Simulation summary

At the PBE level, the (010) surface plane of AgCuGeSe3 [Cm] (thickness t = 4.1 Å) shows a mean nearest-neighbour distance of 2.376 angstrom, a slab thickness between the outermost nuclei of 2.719 angstrom and a minimum interatomic distance of 2.316 angstrom.
According to r2SCAN+D3(BJ)-ATM, a neutral Si-on-Ge antisite (site 2 of 2) in Ge3SiO8 [P2/m] (48-atom cell, from the pure elements) (remark: doubtful: it includes the strain energy of another functional's geometry) has a ΔEf of -3.03 eV.